Relaxed structures from a DFT study of these cases:
- an O vacancy with added F near the interface of amorphous Hf0.5Zr0.5O2 on amorphous SiO2
- an O vacancy near the interface of amorphous Hf0.5Zr0.5O2 on amorphous SiO2

They can include metastable forms and reference structures, such as a clean host or a free molecule. Learned potentials proposed many of the starting structures, and made any amorphous part.

A periodic cell (FHf20O150Si35Zr20, charge +3), relaxed in r2SCAN:
226
Lattice="11 0 0 0 11 0 0 0 24.4819" pbc="T T T"
O 6.953 3.525 0.127
Hf 8.062 7.364 0.107
Si 8.059 2.325 0.242
Zr 3.269 10.67 0.224
O 1.256 3.314 0.525
O 0.875 8.567 0.478
Hf 4.311 7.525 0.862
O 7.306 1.118 1.107
O 9.315 2.895 1.141
Zr 10.626 4.646 1.128
Hf 10.805 10.198 1.195
O 1.591 0.234 1.349
O 6.213 8.009 1.273
O 8.982 8.908 1.371
Zr 7.056 9.955 1.478
O 8.748 5.982 1.565
O 4.025 0.856 1.845
Zr 2.381 2.107 1.934
O 3.418 9.223 1.863
O 0.656 5.84 2.349
O 9.757 0.369 2.393
O 3.448 6.66 2.449
O 4.141 3.343 2.601
Hf 5.673 1.928 2.805
O 0.416 2.14 2.918
O 0.248 9.003 2.901
O 7.335 3.092 3.003
O 5.755 10.776 2.979
Hf 9.174 2.042 3.209
Hf 7.9 5.088 3.234
Hf 1.664 7.566 3.221
O 9.759 4.203 3.321
O 7.55 9.209 3.333
O 1.238 3.293 3.388
Zr 9.361 8.336 3.439
Zr 3.635 10.424 3.527
Zr 4.076 5.125 3.733
O 6.004 5.607 3.671
O 2.534 1.067 3.92
O 8.081 0.711 4.393
O 8.384 6.713 4.403
Zr 0.28 5.064 4.465
O 10.958 7.144 4.507
O 2.751 8.7 4.504
O 2.206 5.907 4.576
O 5.399 1.699 4.717
Zr 6.619 10.16 4.906
Hf 1.206 1.952 5.168
O 10.046 2.323 5.192
O 3.87 3.857 5.346
O 9.312 9.157 5.323
O 4.609 10.209 5.266
O 7.639 4.458 5.49
O 6.119 8.2 5.488
O 4.48 6.272 5.642
O 0.342 0.159 5.712
O 1.292 3.903 5.83
Zr 6.558 6.25 5.821
Zr 9.229 0.333 6.068
O 10.163 5.348 6.173
Hf 4.115 8.385 6.191
Zr 9.835 7.377 6.329
Hf 4.502 2.239 6.439
Hf 2.793 5.161 6.643
O 2.481 1.65 6.711
Zr 9.043 3.622 6.667
O 7.311 10.652 6.742
O 8.438 1.806 7.217
O 8.053 6.861 7.166
O 0.527 8.03 7.196
Zr 0.881 10.076 7.31
O 2.836 9.729 7.399
O 3.181 7.026 7.505
O 4.924 0.579 7.601
O 5.986 2.915 7.659
O 9.83 10.34 7.803
O 3.494 3.705 7.98
O 5.111 8.748 7.958
O 0.045 3.056 8.063
O 1.313 5.489 8.087
O 5.877 5.789 8.149
Zr 6.817 0.998 8.322
Zr 1.864 2.276 8.648
O 8.794 4.253 8.57
O 0.945 0.475 8.76
Hf 1.717 7.396 8.876
Hf 4.065 10.337 9.035
Hf 7.833 6.073 9.059
Hf 5.156 4.034 9.33
Zr 10.848 4.652 9.305
O 9.838 6.53 9.297
Hf 4.952 7.375 9.427
O 3.395 1.267 9.571
O 0.486 8.953 9.619
O 8.463 1.182 9.743
O 3.227 8.497 9.716
O 6.105 10.457 9.671
Zr 10.12 10.863 9.806
O 6.973 7.642 9.878
O 3.846 5.792 10.004
O 6.002 2.233 10.131
O 6.894 4.676 10.298
O 1.417 3.563 10.38
O 1.137 6.277 10.575
Hf 7.981 2.955 10.703
O 9.111 9.325 10.754
O 9.853 3.74 10.987
Zr 10.476 7.712 10.985
O 4.013 3.627 11.058
Zr 7.093 9.386 11.115
O 10.914 0.98 11.174
O 3.915 10.568 11.347
O 5.142 8.309 11.37
Hf 4.213 1.658 11.489
Hf 2.665 5.065 11.554
Hf 0.284 2.683 12.011
O 8.996 6.7 11.962
O 7.347 10.966 12.242
Si 4.206 9.282 12.291
O 2.395 1.919 12.412
O 7.855 2.491 12.57
O 0.427 7.906 12.668
O 5.428 1.597 13.008
O 1.111 4.373 13.096
O 3.671 5.775 13.108
O 7.288 8.251 13.088
O 2.98 8.638 13.123
Si 6.995 1.243 13.175
Si 8.45 7.126 13.402
O 5.244 9.732 13.489
O 0.336 1.854 13.842
Si 1.885 1.424 13.909
O 2.133 10.865 14.04
O 7.788 5.933 14.248
Si 0.107 7.674 14.229
O 9.719 4.209 14.262
Si 6.186 8.675 14.268
O 9.506 7.885 14.372
Si 0.301 4.626 14.533
Si 4.413 6.007 14.519
O 5.417 7.291 14.54
Si 2.386 9.351 14.476
O 7.416 0.917 14.69
O 0.453 6.207 14.773
O 2.745 2.234 14.985
O 5.157 4.608 15.004
O 1.011 8.728 15.031
Si 8.444 4.75 15.13
O 7.048 9.384 15.427
O 7.16 3.78 15.458
O 3.452 9.283 15.688
O 3.419 6.263 15.788
O 0.687 3.924 15.924
Si 7.625 10.867 15.881
O 4.868 2.406 16.383
O 9.159 10.956 16.393
Si 3.319 2.013 16.484
Si 5.728 3.801 16.48
O 9.07 5.233 16.536
O 2.982 0.509 16.934
O 0.238 1.493 16.965
O 6.751 0.287 17.161
Si 0.842 2.994 17.24
Si 3.31 9.96 17.159
Si 4.051 6.207 17.307
O 2.443 2.933 17.487
O 4.848 4.82 17.46
O 5.149 7.39 17.522
Si 9.959 0.707 17.595
F 6.732 3.363 17.676
O 4.668 9.918 17.961
Si 8.828 5.695 18.072
O 7.459 6.498 18.117
O 2.27 9.12 18.056
Si 6.125 10.399 18.336
O 9.126 1.854 18.418
O 2.897 6.52 18.388
O 0.122 3.538 18.59
O 10.036 6.642 18.558
Si 6.347 7.517 18.611
O 6.949 9.026 18.612
O 10.323 10.586 18.71
O 8.717 4.423 19.044
Si 2.469 7.913 19.125
Si 9.675 3.15 19.237
O 6.001 0.307 19.642
O 1.077 7.67 19.837
Si 10.545 7.259 19.954
O 5.846 7.106 20.101
Si 9.852 10.208 20.212
O 3.546 8.339 20.28
O 9.739 8.606 20.361
O 8.421 10.825 20.612
Si 7.013 0.562 20.845
O 9.701 2.872 20.854
O 7.201 2.142 21.03
Si 4.669 7.533 21.125
O 10.384 6.163 21.158
O 10.949 10.847 21.232
Si 8.403 2.858 21.825
O 3.933 6.246 21.775
O 6.302 10.987 22.177
O 7.882 4.324 22.274
O 5.367 8.479 22.281
O 1.063 7.428 22.628
Si 0.433 0.286 22.686
O 1.003 1.819 22.703
Si 10.666 6.544 22.703
O 2.614 4.059 22.809
O 5.224 4.206 22.78
Si 3.881 5.105 22.927
Si 6.094 9.69 23.067
O 1.728 10.225 23.052
O 8.621 2.022 23.228
O 9.474 7.443 23.284
Si 6.687 4.556 23.35
Si 1.97 2.792 23.577
Si 1.636 8.583 23.559
O 10.776 5.314 23.776
O 6.771 6.077 23.849
O 3.227 8.554 23.902
O 7.444 9.25 23.851
O 10.417 10.967 23.88
O 3.068 1.784 24.265
O 3.889 5.865 24.357
O 5.26 10.211 24.41

A periodic cell (FHf20O150Si35Zr20, charge -1), relaxed in r2SCAN:
226
Lattice="11 0 0 0 11 0 0 0 24.4819" pbc="T T T"
O 7.039 3.72 0.089
Hf 8.015 7.364 0.137
Si 7.994 2.398 0.2
Zr 3.275 10.753 0.253
O 0.737 8.694 0.458
O 1.195 3.294 0.562
O 7.023 1.277 0.935
Hf 4.31 7.594 0.927
O 9.305 2.818 1.099
Zr 10.605 4.674 1.151
O 6.227 7.992 1.237
O 1.57 0.262 1.294
Hf 10.78 10.305 1.276
O 9.046 8.751 1.369
O 8.69 5.887 1.517
Zr 7.272 10.108 1.477
O 3.978 0.869 1.895
O 3.375 9.248 1.932
O 9.069 0.176 1.988
Zr 2.232 2.128 2.092
O 0.638 5.928 2.305
O 4.218 3.349 2.505
O 3.432 6.701 2.507
Hf 5.684 1.943 2.731
O 5.856 10.8 2.944
O 0.236 1.595 3.008
O 7.396 3.01 3.002
O 0.231 9.111 2.956
Hf 9.284 1.925 3.123
O 9.823 4.158 3.238
Hf 7.88 4.989 3.229
Hf 1.682 7.658 3.295
O 7.557 9.124 3.292
O 1.692 3.587 3.445
Zr 9.357 8.255 3.406
Zr 3.726 10.466 3.554
Zr 3.955 5.024 3.688
O 5.954 5.474 3.65
O 2.569 1.036 3.967
O 8.223 0.613 4.373
Zr 0.38 5.028 4.384
O 8.361 6.646 4.35
O 10.953 7.144 4.475
O 2.74 8.784 4.572
O 5.367 1.694 4.668
O 2.203 6.018 4.659
Zr 6.723 10.094 4.881
Hf 1.149 2.026 5.03
O 10.025 2.372 5.216
O 9.267 9.095 5.314
O 4.721 10.169 5.26
O 3.9 3.888 5.38
O 7.648 4.413 5.447
O 6.18 8.157 5.489
O 4.481 6.299 5.646
O 0.328 0.19 5.665
Zr 6.535 6.198 5.757
O 1.284 3.906 5.874
Zr 9.246 0.368 6.104
O 10.187 5.335 6.099
Hf 4.165 8.374 6.214
Zr 9.847 7.348 6.308
Hf 4.481 2.201 6.4
Zr 9.071 3.645 6.634
O 2.457 1.65 6.655
Hf 2.783 5.175 6.652
O 7.333 10.656 6.731
O 8.061 6.777 7.128
O 8.421 1.834 7.217
O 0.53 8.045 7.187
Zr 0.924 10.098 7.209
O 2.864 9.722 7.388
O 3.194 7.025 7.538
O 4.915 0.564 7.588
O 5.954 2.902 7.636
O 9.873 10.301 7.773
O 3.468 3.7 7.991
O 5.14 8.736 7.957
O 0.04 3.042 8.09
O 1.291 5.511 8.091
O 5.858 5.763 8.15
Zr 6.8 0.99 8.3
Zr 1.867 2.255 8.59
O 8.81 4.244 8.562
O 0.968 0.436 8.703
Hf 1.704 7.412 8.884
Hf 7.819 6.042 9.034
Hf 4.071 10.335 9.029
Hf 5.143 4.013 9.317
Zr 10.856 4.636 9.315
O 9.82 6.514 9.31
Hf 4.939 7.363 9.413
O 3.379 1.259 9.575
O 8.465 1.14 9.719
O 3.221 8.499 9.719
O 0.47 8.934 9.661
O 6.101 10.449 9.671
Zr 10.152 10.803 9.77
O 6.968 7.608 9.876
O 3.847 5.78 10.014
O 6 2.213 10.11
O 6.9 4.639 10.276
O 1.424 3.552 10.371
O 1.133 6.278 10.584
Hf 7.99 2.913 10.675
O 9.098 9.293 10.737
O 9.851 3.714 10.984
Zr 10.455 7.681 11
O 10.928 0.962 11.111
O 4.025 3.619 11.071
Zr 7.087 9.37 11.112
O 3.914 10.557 11.35
O 5.137 8.295 11.364
Hf 4.202 1.648 11.481
Hf 2.667 5.056 11.574
Hf 0.291 2.651 11.99
O 8.999 6.666 11.998
O 7.368 10.928 12.242
Si 4.208 9.271 12.29
O 2.392 1.898 12.411
O 7.871 2.443 12.539
O 0.407 7.918 12.679
O 5.439 1.562 12.98
O 1.09 4.357 13.071
O 3.623 5.776 13.127
O 7.29 8.222 13.099
O 2.969 8.641 13.112
Si 7.004 1.21 13.163
Si 8.432 7.075 13.438
O 5.252 9.719 13.48
O 0.322 1.842 13.816
Si 1.867 1.416 13.911
O 2.083 10.848 14.032
Si 0.099 7.649 14.236
O 9.709 4.206 14.265
O 7.761 5.889 14.264
Si 6.169 8.639 14.268
O 9.498 7.846 14.4
Si 0.281 4.608 14.513
O 5.375 7.287 14.528
Si 2.37 9.342 14.467
Si 4.392 5.954 14.561
O 7.412 0.868 14.678
O 0.475 6.185 14.755
O 2.741 2.213 14.975
O 5.157 4.623 14.983
O 1.005 8.705 15.039
Si 8.406 4.683 15.162
O 7.029 9.358 15.435
O 7.265 3.652 15.53
O 3.444 9.303 15.669
O 3.378 6.352 15.79
O 0.688 3.903 15.904
Si 7.628 10.837 15.876
O 4.909 2.384 16.37
Si 5.759 3.815 16.417
O 9.177 10.921 16.369
Si 3.368 2.025 16.461
O 9.093 5.322 16.505
O 2.987 0.523 16.928
O 0.246 1.47 16.942
Si 3.314 9.979 17.136
O 6.81 0.252 17.194
Si 0.867 2.97 17.21
Si 4.012 6.194 17.288
O 4.765 4.803 17.415
O 2.457 2.919 17.47
Si 9.955 0.704 17.565
O 5.118 7.372 17.574
F 6.638 3.481 17.762
O 4.682 9.915 17.915
Si 8.839 5.721 18.041
O 2.283 9.143 18.056
O 7.458 6.495 18.164
Si 6.125 10.371 18.337
O 9.115 1.862 18.361
O 2.863 6.522 18.395
O 0.143 3.497 18.572
O 10.033 6.685 18.566
Si 6.318 7.483 18.644
O 6.926 8.995 18.655
O 10.315 10.612 18.718
O 8.767 4.448 19.02
Si 2.475 7.924 19.115
Si 9.674 3.148 19.188
O 5.959 0.262 19.654
O 1.079 7.72 19.842
Si 10.549 7.291 19.96
O 5.838 7.087 20.153
Si 9.843 10.243 20.223
O 3.553 8.347 20.277
O 9.748 8.642 20.378
O 8.396 10.837 20.599
Si 6.978 0.554 20.841
O 9.665 2.846 20.805
O 7.153 2.14 20.974
O 10.4 6.2 21.167
Si 4.66 7.552 21.158
O 10.913 10.908 21.253
Si 8.354 2.873 21.758
O 3.901 6.289 21.832
O 7.831 4.352 22.144
O 6.297 0.004 22.195
O 5.35 8.523 22.298
Si 0.426 0.337 22.709
O 1 1.871 22.708
Si 10.637 6.59 22.725
O 1.028 7.49 22.665
O 5.2 4.234 22.786
O 2.594 4.114 22.898
Si 3.872 5.149 22.992
O 1.721 10.276 23.031
Si 6.087 9.716 23.112
O 8.547 2.073 23.18
Si 6.687 4.644 23.262
O 9.414 7.458 23.267
Si 1.962 2.812 23.634
Si 1.582 8.662 23.593
O 6.754 6.182 23.663
O 10.765 5.35 23.781
O 10.424 0.034 23.912
O 7.465 9.316 23.877
O 3.159 8.592 23.977
O 3.081 1.806 24.252
O 3.925 5.913 24.413
O 5.232 10.214 24.426

A periodic cell (FHf20O150Si35Zr20, charge +2, net moment 1 μB), relaxed in r2SCAN:
226
Lattice="11 0 0 0 11 0 0 0 24.4819" pbc="T T T"
O 6.955 3.517 0.114
Hf 8.063 7.36 0.108
Si 8.064 2.32 0.236
Zr 3.27 10.665 0.231
O 1.257 3.311 0.524
O 0.875 8.568 0.47
Hf 4.311 7.519 0.87
O 7.313 1.109 1.094
O 9.315 2.894 1.137
Zr 10.622 4.647 1.129
Hf 10.804 10.196 1.192
O 1.589 0.233 1.345
O 6.213 8.004 1.269
O 8.985 8.906 1.363
Zr 7.058 9.956 1.477
O 8.746 5.98 1.567
O 4.025 0.853 1.849
Zr 2.383 2.106 1.94
O 3.423 9.222 1.864
O 0.655 5.838 2.344
O 9.756 0.371 2.38
O 3.447 6.658 2.455
O 4.138 3.34 2.603
Hf 5.671 1.926 2.818
O 0.417 2.14 2.914
O 0.249 9.001 2.894
O 7.336 3.087 3
O 5.761 10.776 2.978
Hf 9.175 2.038 3.212
Hf 7.898 5.085 3.249
Hf 1.666 7.566 3.232
O 9.761 4.2 3.316
O 7.554 9.204 3.323
O 1.24 3.29 3.39
Zr 9.363 8.331 3.437
Zr 3.638 10.421 3.536
Zr 4.074 5.121 3.749
O 6.002 5.601 3.674
O 2.531 1.062 3.92
O 8.083 0.71 4.386
O 8.391 6.712 4.402
Zr 0.278 5.063 4.467
O 10.961 7.145 4.504
O 2.745 8.708 4.503
O 2.204 5.909 4.578
O 5.388 1.703 4.721
Zr 6.627 10.147 4.909
Hf 1.207 1.953 5.175
O 10.048 2.324 5.191
O 3.855 3.851 5.346
O 9.31 9.156 5.314
O 4.618 10.199 5.262
O 7.65 4.46 5.487
O 6.125 8.185 5.479
O 0.34 0.157 5.699
O 4.482 6.261 5.653
O 1.283 3.907 5.829
Zr 6.558 6.243 5.842
Zr 9.226 0.333 6.072
O 10.162 5.354 6.17
Hf 4.124 8.384 6.214
Zr 9.834 7.38 6.332
Hf 4.498 2.239 6.457
O 2.473 1.653 6.717
Zr 9.053 3.62 6.68
Hf 2.783 5.157 6.656
O 7.312 10.653 6.731
O 8.433 1.809 7.212
O 8.057 6.866 7.174
O 0.524 8.029 7.195
Zr 0.884 10.075 7.298
O 2.838 9.732 7.393
O 3.16 7.028 7.494
O 4.92 0.579 7.596
O 5.987 2.924 7.655
O 9.832 10.336 7.792
O 3.491 3.703 7.982
O 5.121 8.738 7.952
O 0.035 3.059 8.066
O 1.308 5.489 8.095
O 5.884 5.792 8.145
Zr 6.805 0.995 8.319
O 8.79 4.257 8.571
O 0.944 0.467 8.743
Zr 1.856 2.266 8.669
Hf 1.717 7.4 8.886
Hf 4.067 10.342 9.032
Hf 7.832 6.078 9.073
Hf 5.157 4.036 9.334
Zr 10.847 4.65 9.315
O 9.837 6.529 9.305
Hf 4.953 7.388 9.432
O 3.385 1.268 9.58
O 0.48 8.951 9.619
O 8.457 1.176 9.736
O 3.225 8.5 9.716
O 6.098 10.463 9.671
Zr 10.121 10.858 9.796
O 6.974 7.644 9.889
O 3.848 5.796 10.002
O 6 2.237 10.125
O 6.895 4.677 10.301
O 1.417 3.567 10.381
O 1.141 6.283 10.582
Hf 7.98 2.946 10.701
O 9.11 9.326 10.754
O 9.848 3.74 10.989
Zr 10.475 7.718 10.99
O 10.918 0.996 11.138
O 4.012 3.63 11.058
Zr 7.092 9.405 11.12
O 5.141 8.319 11.373
O 3.908 10.572 11.351
Hf 4.198 1.659 11.498
Hf 2.665 5.067 11.562
Hf 0.28 2.678 12.024
O 8.995 6.702 11.967
Si 4.204 9.289 12.296
O 7.356 10.967 12.251
O 2.387 1.929 12.42
O 7.858 2.49 12.567
O 0.422 7.914 12.673
O 5.429 1.602 13.001
O 1.105 4.392 13.084
O 3.692 5.768 13.11
O 7.289 8.26 13.088
O 2.978 8.643 13.126
Si 6.995 1.245 13.177
Si 8.446 7.131 13.405
O 5.243 9.743 13.49
O 0.33 1.867 13.843
Si 1.876 1.435 13.923
O 2.118 10.87 14.033
O 7.771 5.939 14.241
Si 0.105 7.677 14.234
O 9.71 4.222 14.258
Si 6.186 8.688 14.268
O 9.503 7.884 14.38
Si 0.296 4.632 14.527
Si 4.43 6.016 14.522
O 5.418 7.307 14.544
Si 2.382 9.362 14.477
O 7.406 0.928 14.698
O 0.452 6.211 14.778
O 2.756 2.233 14.986
O 5.189 4.615 15.02
O 1.01 8.731 15.035
Si 8.427 4.752 15.12
O 7.124 3.772 15.406
O 7.05 9.393 15.427
O 3.452 9.29 15.683
O 3.43 6.247 15.785
O 0.684 3.927 15.917
Si 7.629 10.875 15.883
O 4.879 2.39 16.424
O 9.17 10.963 16.379
Si 3.328 2.012 16.485
Si 5.721 3.784 16.517
O 9.038 5.218 16.535
O 2.96 0.51 16.931
O 0.24 1.499 16.959
O 6.776 0.281 17.178
Si 0.852 2.998 17.232
Si 3.309 9.969 17.153
Si 4.045 6.192 17.309
O 2.447 2.935 17.486
O 4.829 4.804 17.479
O 5.136 7.381 17.533
Si 9.962 0.714 17.584
F 6.773 3.412 17.677
O 4.666 9.931 17.956
Si 8.82 5.686 18.07
O 7.456 6.494 18.132
O 2.272 9.12 18.051
Si 6.122 10.395 18.336
O 9.13 1.859 18.412
O 2.882 6.51 18.383
O 10.033 6.642 18.544
O 0.129 3.539 18.585
Si 6.335 7.507 18.614
O 6.936 9.016 18.624
O 10.323 10.591 18.702
O 8.736 4.433 19.07
Si 2.466 7.908 19.11
Si 9.684 3.152 19.233
O 6 0.298 19.648
O 1.073 7.672 19.829
Si 10.542 7.257 19.939
O 5.841 7.092 20.109
Si 9.857 10.208 20.202
O 3.54 8.332 20.273
O 9.738 8.606 20.35
O 8.429 10.827 20.612
Si 7.018 0.559 20.842
O 9.713 2.858 20.851
O 7.206 2.14 21.028
Si 4.663 7.532 21.122
O 10.383 6.167 21.152
O 10.958 10.841 21.224
Si 8.414 2.852 21.818
O 3.925 6.251 21.785
O 6.314 10.989 22.182
O 7.892 4.319 22.267
O 5.36 8.487 22.273
O 1.065 7.426 22.624
Si 0.441 0.28 22.679
O 1.012 1.813 22.701
Si 10.665 6.544 22.697
O 2.621 4.054 22.812
O 5.23 4.209 22.768
Si 3.886 5.103 22.93
O 1.738 10.221 23.046
Si 6.093 9.69 23.065
O 8.632 2.02 23.223
Si 6.694 4.551 23.34
O 9.475 7.443 23.282
Si 1.974 2.788 23.581
Si 1.641 8.579 23.555
O 10.774 5.314 23.773
O 6.78 6.072 23.84
O 7.441 9.243 23.847
O 3.23 8.545 23.905
O 10.424 10.96 23.87
O 3.074 1.782 24.267
O 3.9 5.855 24.363
O 5.26 10.212 24.407

A periodic cell (FHf20O150Si35Zr20, charge +1), relaxed in r2SCAN:
226
Lattice="11 0 0 0 11 0 0 0 24.4819" pbc="T T T"
O 6.978 3.667 0.127
Hf 7.944 7.323 0.145
Si 7.946 2.352 0.208
Zr 3.162 10.698 0.258
O 0.642 8.604 0.424
O 1.112 3.248 0.572
O 6.982 1.217 0.945
Hf 4.257 7.577 0.918
O 9.267 2.776 1.091
Zr 10.562 4.68 1.142
Hf 10.704 10.21 1.241
O 1.465 0.22 1.326
O 6.179 7.969 1.295
O 8.647 5.799 1.448
O 8.972 8.694 1.416
Zr 7.233 10.062 1.513
O 3.908 0.821 1.882
O 3.262 9.195 1.949
O 9.059 0.149 2.018
Zr 2.18 2.103 2.092
O 0.593 5.928 2.331
O 4.192 3.306 2.468
O 3.402 6.68 2.509
Hf 5.654 1.913 2.699
O 5.799 10.786 2.946
O 7.366 2.975 2.986
O 0.204 9.075 2.962
O 0.237 1.666 3.082
Hf 9.277 1.925 3.113
O 9.791 4.159 3.236
Hf 7.834 4.955 3.159
Hf 1.674 7.651 3.304
O 7.556 9.193 3.378
O 1.743 3.625 3.455
Zr 9.339 8.279 3.495
Zr 3.904 4.978 3.63
O 5.912 5.446 3.61
Zr 3.669 10.446 3.553
O 2.567 1.048 3.992
O 8.286 6.638 4.271
O 8.236 0.647 4.409
Zr 0.356 5.027 4.396
O 10.928 7.129 4.539
O 2.733 8.773 4.605
O 5.415 1.694 4.675
O 2.193 6.023 4.669
Zr 6.678 10.203 4.911
Hf 1.162 2.07 5.053
O 10.016 2.453 5.276
O 4.671 10.225 5.278
O 3.938 3.93 5.386
O 7.605 4.418 5.427
O 9.313 9.075 5.417
O 6.189 8.245 5.528
O 4.501 6.364 5.644
O 0.332 0.252 5.701
Zr 6.55 6.27 5.654
O 1.311 3.938 5.897
Zr 9.257 0.429 6.136
O 10.186 5.326 6.156
Hf 4.186 8.428 6.228
Hf 4.523 2.247 6.381
Zr 9.91 7.353 6.416
Zr 8.997 3.713 6.625
Hf 2.827 5.24 6.622
O 2.504 1.706 6.685
O 7.346 10.725 6.765
O 8.063 6.737 7.113
O 0.608 8.117 7.204
Zr 0.934 10.171 7.249
O 8.446 1.894 7.266
O 2.872 9.762 7.437
O 4.947 0.631 7.611
O 5.988 2.971 7.646
O 3.304 7.065 7.6
O 9.904 10.418 7.836
O 3.51 3.788 8.012
O 5.17 8.868 7.987
O 1.342 5.6 8.061
O 0.103 3.115 8.198
O 5.903 5.861 8.241
Zr 6.819 1.061 8.314
Zr 1.939 2.338 8.607
O 1.046 0.514 8.747
O 8.776 4.234 8.71
Hf 1.783 7.497 8.874
Hf 4.073 10.409 9.036
Hf 7.849 6.195 9.086
O 9.899 6.645 9.11
Hf 5.181 4.119 9.309
Zr 10.96 4.753 9.311
Hf 5.002 7.475 9.414
O 3.456 1.341 9.62
O 0.52 9.053 9.644
O 8.531 1.282 9.736
O 7.044 7.825 9.842
O 3.267 8.587 9.774
O 6.135 10.587 9.758
Zr 10.22 10.968 9.803
O 3.918 5.882 10.046
O 6.123 2.356 10.14
O 6.92 4.796 10.348
Hf 8.12 3.149 10.439
O 1.507 3.703 10.42
O 1.156 6.371 10.544
O 9.131 9.463 10.785
Zr 10.47 7.799 10.868
O 9.896 3.838 11.044
O 10.99 1.173 11.112
O 4.089 3.678 11.065
Zr 7.122 9.556 11.169
O 5.206 8.367 11.373
O 3.995 10.63 11.448
Hf 4.299 1.714 11.493
Hf 2.82 5.138 11.585
O 8.917 6.702 11.653
Hf 0.382 2.828 12.035
O 7.513 0.219 12.319
Si 4.236 9.285 12.313
O 2.496 1.929 12.42
O 0.325 7.853 12.608
O 5.54 1.785 13.026
O 1.487 4.395 13.138
O 7.299 8.129 13.058
O 2.971 8.618 13.088
O 7.971 2.827 13.164
O 3.948 5.702 13.155
Si 8.38 6.878 13.151
Si 7.054 1.38 13.342
O 5.304 9.648 13.531
O 7.76 5.46 13.642
O 10.104 4.259 13.691
O 0.391 1.876 13.796
Si 1.92 1.41 13.871
O 2.126 10.841 13.984
Si 8.53 4.105 14.085
Si 0.03 7.58 14.158
O 9.415 7.447 14.27
Si 6.256 8.571 14.285
Si 2.27 9.314 14.408
Si 0.527 4.659 14.454
Si 4.565 5.885 14.629
O 5.567 7.19 14.704
O 0.633 6.222 14.763
O 7.299 0.957 14.869
O 0.82 8.774 14.894
O 2.745 2.173 15.012
O 5.354 4.553 15.225
O 7.112 9.34 15.41
O 8.489 3.921 15.746
O 3.259 9.169 15.672
O 3.417 6.175 15.761
O 0.592 3.903 15.864
Si 7.61 10.805 15.948
O 9.027 5.187 16.323
O 9.168 10.862 16.357
Si 3.134 1.903 16.553
O 4.686 2.297 16.653
Si 5.28 3.796 16.679
O 2.74 0.405 16.938
O 0.111 1.478 16.92
Si 3.182 9.883 17.125
Si 0.683 2.98 17.196
O 6.83 0.156 17.3
F 6.683 3.589 17.322
Si 3.789 6.157 17.346
O 2.258 2.864 17.511
Si 9.888 0.645 17.585
O 4.417 4.71 17.688
O 4.912 7.282 17.65
O 4.625 9.905 17.751
Si 8.64 5.574 17.937
O 7.262 6.376 17.993
O 2.189 9.109 18.114
O 2.558 6.489 18.315
O 9.002 1.768 18.376
Si 6.027 10.271 18.361
O 10.931 3.537 18.52
O 9.82 6.543 18.499
Si 6.183 7.359 18.647
O 6.778 8.866 18.665
O 10.264 10.557 18.724
O 8.502 4.313 18.91
Si 2.292 7.867 19.143
Si 9.503 3.089 19.174
O 5.806 0.135 19.689
O 0.864 7.682 19.796
Si 10.344 7.2 19.896
O 5.741 6.944 20.155
Si 9.722 10.162 20.207
O 3.431 8.192 20.268
O 9.538 8.557 20.278
O 8.277 10.784 20.544
Si 6.859 0.478 20.848
O 9.52 2.848 20.787
O 7.035 2.07 20.954
O 10.243 6.139 21.131
Si 4.57 7.447 21.17
O 10.784 10.79 21.264
Si 8.215 2.828 21.759
O 3.817 6.199 21.858
O 7.683 4.301 22.15
O 6.216 10.944 22.222
O 5.276 8.456 22.263
O 0.92 7.458 22.594
Si 0.318 0.268 22.703
O 0.887 1.808 22.702
Si 10.535 6.546 22.686
O 2.491 4.053 22.913
O 5.095 4.16 22.866
Si 3.769 5.081 23.042
O 1.621 10.221 23.029
Si 5.994 9.644 23.122
O 8.451 2.028 23.169
O 9.314 7.41 23.245
Si 6.583 4.593 23.314
Si 1.85 2.748 23.634
Si 1.492 8.593 23.562
O 6.647 6.135 23.715
O 10.71 5.323 23.755
O 7.376 9.262 23.894
O 10.316 10.973 23.905
O 3.064 8.531 23.965
O 2.969 1.741 24.253
O 3.822 5.877 24.445
O 5.109 10.105 24.425
